BiSbSeTe2 (Pm, #6), atomically thin sheet, 1 layer | PBE+D3 (remark: doubtful) | electron affinity: 4.2 eV
As2Se3 (C2/m, #12), atomically thin sheet, 2 layers | PBEsol+D3 | electron affinity: 4.3 eV
Bi2Te3 (R-3m, #166), atomically thin sheet, 1 layer | rev-vdW-DF2 | electron affinity: 4.6 eV [measured: Bi2Te3 (R-3m): electron affinity 5.2 eV]
(110)-oriented Sc2InGaN4 surface (P4/mmm, #123), 9.0 Å film | DFT (LDA) | electron affinity: 4.2 eV
HfS2, atomically thin sheet | DFT-PBEsol | electron affinity: 5.1 eV
MoSSe, atomically thin sheet, under +1% of biaxial strain in its plane | DFT-HSE06 (remark: doubtful) | electron affinity: 3.6 eV
(010)-oriented ordered Cd0.75Zn0.25Se surface (Cm, #8), 6.3 Å film | rSCAN | electron affinity: 3.9 eV
(010)-oriented Ga2AsN surface (Cm, #8), 5.3 Å film | DFT-PBE | electron affinity: 4.1 eV
(10-10)-oriented Cd3Se2Te surface (P63mc, #186), 11.4 Å film | DFT-r2SCAN | electron affinity: 4.3 eV
Ga5P2As2Sb (R3m), (11-20) surface, 6.1 Å film | DFT-PBE | electron affinity: 4.7 eV
Na4OBr2 (I4/mmm), (001) surface, 7.3 Å film | DFT-PBE | electron affinity: 1.7 eV
BiTeI (P63mc, #186), atomically thin sheet, 2 layers | r2SCAN+D4 (remark: doubtful) | electron affinity: 3.9 eV
(11-20)-oriented 15R-ZnS surface, 3.8 Å film | DFT-PBEsol | electron affinity: 3.2 eV [measured: ZnS (cubic, F-43m): electron affinity 3.9 eV (298 K)]
ferroelectric LiTaO3 (R3c), (11-20) surface, 10.3 Å film | HSE06@PBE | electron affinity: 2.7 eV
(10-10)-oriented hexagonal CdTe surface, 16.2 Å film | DFT-PBE | electron affinity: 4.2 eV [measured: CdTe (zinc blende, F-43m): electron affinity 4.28 eV (300 K)]
(010)-oriented YScInN3 surface (Imm2, #44), 7.0 Å film | DFT (LDA) | electron affinity: 3.1 eV
alpha-GeTe (R3m), (11-20) surface, 4.2 Å film | RPBE | electron affinity: 3.9 eV [measured: GeTe (R3m): electron affinity 4.2 eV (2e+20 carriers per cm³, from Al-Al2O3-GeTe junction, tunnelling)]
(110)-oriented InSb surface, 6.9 Å film | HSE06+D3(BJ) | electron affinity: 4.3 eV [measured: electron affinity 4.59 eV (single crystal, (110) face, photoelectric threshold minus gap)]
(0001)-oriented α-Ga2O3 surface, 6.7 Å film | DFT-PBEsol | electron affinity: 4.1 eV [measured: Ga2O3 (C2/m): electron affinity 4 eV]
(11-20)-oriented MgScGaO4 surface (R3m, #160), 6.6 Å film | RPBE | electron affinity: 2.2 eV
(001)-oriented monoclinic GaAlO3 surface, 16.5 Å film | PBE+D3 | electron affinity: 5.2 eV
C (R-3), (10-11) surface, 13.4 Å film, hydrogen-capped | WC | electron affinity: 1.0 eV
(010)-oriented CaV2O6 surface (C2/m, #12), 3.7 Å film | DFT-PBE | electron affinity: 4.7 eV
(11-20)-oriented GaBP2 surface (P3m1, #156), 7.0 Å film | HSE06@PBE | electron affinity: 3.9 eV